Computed values

monoclinic Sr$_2$Np$_2$O$_7$ (space group P2$_1$/m) by r²SCAN+U -> hull distance 0.0 meV/atom, ρ 7.39 g cm⁻³